{"formula": "Pb7Sn3", "sg": "C2/m", "xc": "PET-OMAD-S (machine-learned potential)", "remark": "without LO-TO splitting", "highest phonon wavenumber at q = 0 (without LO–TO splitting) [1/cm]": 78}